{"compound": "MgO(100)/ZnSe(110)", "method": "r²SCAN+rVV10", "W_sep [J/m^2]": 0.28, "minimum distance across the interface d_min [Å]": 2.95, "dipole potential step across the interface [eV]": -0.04}
{"compound": "P63/mmc Lu(10-11) on I-42d CuAlSe2(101)", "method": "r²SCAN+rVV10", "remark": "this method failed a lab check: work of separation", "W_sep [J/m^2]": 2.33}
{"compound": "YZn(110)/La₂Zr₂O₇(110)", "method": "r²SCAN+rVV10", "remark": "this method failed a lab check: work of separation", "W_sep [J/m^2]": 1.02}
{"compound": "Bi₂Se₃(0001)/ZnAl₂S₄(111)", "method": "r²SCAN+rVV10", "W_sep [J/m^2]": 0.59, "minimum distance across the interface d_min [Å]": 2.38, "dipole potential step across the interface [eV]": -0.64}
{"compound": "AlB2-type YSi₂(101̄1)/Ni₂Si(100)", "method": "r²SCAN+rVV10", "W_sep [J/m^2]": 3.09, "minimum distance across the interface d_min [Å]": 2.24, "work function of the film minus that of the substrate [eV]": -0.46}
{"compound": "Pt₃Sn(111) coating on rutile-structured GeO₂(110)", "method": "r²SCAN+rVV10", "remark": "this method failed a lab check: a work of adhesion's change between two substrates", "W_sep [J/m^2]": 1.03, "effective work of adhesion min(W_sep, 2γ_metal) [J/m^2]": 1.03, "contact angle θ [deg]": 113}
{"compound": "Be(0001)/NiSi(001)", "method": "r²SCAN+rVV10", "W_sep [J/m^2]": 2.82, "minimum distance across the interface d_min [Å]": 2.12, "work function of the film minus that of the substrate [eV]": 0.79}
{"compound": "ScF₃(110)/ZnSe(110)", "method": "r²SCAN+rVV10", "W_sep [J/m^2]": 0.82, "minimum distance across the interface d_min [Å]": 2.03, "dipole potential step across the interface [eV]": 1.37}
{"compound": "Ba₂MgWO₆(110)/InGaAs₂(112) [zincblende (110)]", "method": "r²SCAN+rVV10", "W_sep [J/m^2]": 0.72, "minimum distance across the interface d_min [Å]": 2.18, "dipole potential step across the interface [eV]": -1.20}
{"compound": "Co₂MnGe(111)/Ge₄As₂Te₇(0001)", "method": "r²SCAN+rVV10", "remark": "this method failed a lab check: work of separation", "W_sep [J/m^2]": 2.47}
{"compound": "I4/mmm Ba2ZrO4(001) on Pnma LaYO3(100)", "method": "r²SCAN+rVV10", "W_sep [J/m^2]": 0.71, "minimum distance across the interface d_min [Å]": 2.58, "dipole potential step across the interface [eV]": -1.63}
{"compound": "Al₂TiO₅(010)/Te(101̄0)", "method": "r²SCAN+rVV10", "W_sep [J/m^2]": 0.29, "minimum distance across the interface d_min [Å]": 2.94, "dipole potential step across the interface [eV]": 0.16}
{"compound": "BaCu₂Se₂(001)/YF₃(010)", "method": "r²SCAN+rVV10", "W_sep [J/m^2]": 0.45, "minimum distance across the interface d_min [Å]": 2.64, "dipole potential step across the interface [eV]": -0.58}
{"compound": "PtCoO₂(011̄2)/Cu₂O(110)", "method": "r²SCAN+rVV10", "remark": "this method failed a lab check: work of separation", "W_sep [J/m^2]": 1.52}
{"compound": "Ag₂SiS₃(101̄)/Ag₂MoO₄(111)", "method": "r²SCAN+rVV10", "W_sep [J/m^2]": 0.60, "minimum distance across the interface d_min [Å]": 2.19, "dipole potential step across the interface [eV]": -0.80}
{"compound": "NbIr(100)/YGa₂(101̄1)", "method": "r²SCAN+rVV10", "W_sep [J/m^2]": 3.85, "minimum distance across the interface d_min [Å]": 2.45, "work function of the film minus that of the substrate [eV]": 0.38}
{"compound": "Mo₂GaC(0001)/K₂SiF₆(110)", "method": "r²SCAN+rVV10", "remark": "this method failed a lab check: work of separation", "W_sep [J/m^2]": 0.57}
{"compound": "NbRuSb(100)/AcOCl(001)", "method": "r²SCAN+rVV10", "W_sep [J/m^2]": 1.08, "minimum distance across the interface d_min [Å]": 2.63, "dipole potential step across the interface [eV]": 0.39}
{"compound": "trigonal Si₃N₄(101̄0)/cubic LaAlO₃(110)", "method": "r²SCAN+rVV10", "W_sep [J/m^2]": 3.30, "minimum distance across the interface d_min [Å]": 1.65, "dipole potential step across the interface [eV]": 3.27}
{"compound": "C2/c Ta2O5(100) on Pnma GeS(100)", "method": "r²SCAN+rVV10", "W_sep [J/m^2]": 0.38, "minimum distance across the interface d_min [Å]": 2.48, "dipole potential step across the interface [eV]": 0.12}
{"compound": "ZrB₁₂(111)/BaAl₂O₄(0001)", "method": "r²SCAN+rVV10", "remark": "this method failed a lab check: work of separation", "W_sep [J/m^2]": 2.06}
{"compound": "Pt₂Si(100)/SrS₂(100)", "method": "r²SCAN+rVV10", "remark": "this method failed a lab check: work of separation", "W_sep [J/m^2]": 1.35}
{"compound": "Ti₃AlN(111)/HfSe₂(0001)", "method": "r²SCAN+rVV10", "remark": "this method failed a lab check: work of separation", "W_sep [J/m^2]": 1.47}
{"compound": "F-43m ZnS(110) on P212121 KAs(001)", "method": "r²SCAN+rVV10", "W_sep [J/m^2]": 0.30, "minimum distance across the interface d_min [Å]": 2.58, "dipole potential step across the interface [eV]": 1.87}